Computed values

am-InGaZnO4, In atom (neighbours O at 2.09, 2.09, 2.11, 2.15 and 2.29 Å; nearest metal Zn at 3.10 Å; 4.93 Å from the defect) at an O vacancy holding one H (charge 0; as H on metal; the missing O was bonded to 3 In; nearest metals In at 2.0 Å, In at 2.2 Å, In at 2.3 Å, Zn at 3.1 Å and In at 3.1 Å)
functional: LAK on r²SCAN geometries
remark: not checked against measurements; a learned potential made the glass; the structure isn't a minimum in HSE06; it may ionize in a larger cell; the isotropic part lacks core polarization; this form is never the stable one in HSE06
a_iso(¹¹⁵In): 75.0 MHz
¹¹⁵In hyperfine coupling tensor principal component (smallest in magnitude): 74.0 MHz
intermediate-magnitude principal value of the ¹¹⁵In hyperfine tensor: 75.0 MHz
principal ¹¹⁵In hyperfine coupling constant of greatest magnitude: 77.0 MHz

amorphous In-Zn mixed oxide with a molar In-to-Zn ratio of 1:1, In atom (neighbours O at 2.05, 2.13 and 2.21 Å; nearest metal Zn at 2.95 Å; 2.86 Å from the defect) with the most spin in its sphere at an O vacancy holding one H (charge 0; as H on metal; the missing O was bonded to 2 In and 1 Zn; nearest metals Zn at 1.9 Å, In at 2.1 Å, In at 2.9 Å, In at 3.2 Å and In at 3.4 Å)
functional: r2SCAN
remark: not checked against measurements; a learned potential made the glass; it may ionize in a larger cell; this method's Ga and In couplings were 30 to 70% too small in two measured radicals; the isotropic part lacks core polarization; this form is never the stable one in HSE06
a_iso(¹¹⁵In): 7072 MHz
¹¹⁵In hyperfine coupling tensor principal component (smallest in magnitude): 6984 MHz
intermediate-magnitude principal value of the ¹¹⁵In hyperfine tensor: 6986 MHz
principal ¹¹⁵In hyperfine coupling constant of greatest magnitude: 7246 MHz

amorphous oxide with a metal composition of In:Ga:Zn = 2:1:3, In atom (neighbours O at 2.06, 2.09, 2.16, 2.16 and 2.19 Å; nearest metal Zn at 2.99 Å; 4.42 Å from the defect) at an O vacancy with one H 3.0 Å away (charge 0; as H on metal; the missing O was bonded to 2 In and 2 Zn; the metals nearest to the vacant site are In at 1.8 Å, Zn at 2.1 Å, Zn at 2.1 Å, Zn at 2.5 Å and Zn at 3.4 Å)
functional: r2SCAN
remark: not checked against measurements; a learned potential made the glass; the structure isn't a minimum in HSE06; this method's Ga and In couplings were 30 to 70% too small in two measured radicals; the isotropic part lacks core polarization; this form is never the stable one in HSE06
a_iso(¹¹⁵In): 90.0 MHz
¹¹⁵In hyperfine coupling tensor principal component (smallest in magnitude): 87.0 MHz
intermediate-magnitude principal value of the ¹¹⁵In hyperfine tensor: 87.6 MHz
principal ¹¹⁵In hyperfine coupling constant of greatest magnitude: 95.2 MHz

amorphous oxide with a metal composition of In:Ga:Zn = 2:1:1, metal with the most spin at an O vacancy (charge +1)
functional: HSE06 on r²SCAN geometries
remark: not checked against measurements; a learned potential made the glass; this method's Ga and In couplings were 30 to 70% too small in two measured radicals; the isotropic part lacks core polarization; such forms are almost never the stable ones; some sites may ionize in a larger cell
¹¹⁵In isotropic hfc, average over 18 sites occupied by In: 2694 MHz
minimum isotropic ¹¹⁵In hyperfine coupling constant among 18 sites where that atom is In: 1409 MHz
¹¹⁵In isotropic hyperfine constant A_iso (highest of the 18 sites at which that atom is In): 4307 MHz
1σ of the isotropic ¹¹⁵In HFC over 18 sites where that metal is In: 1046 MHz
¹¹⁵In Fermi-contact hyperfine coupling, mean of the 11 sites with 4 bonded O: 3062 MHz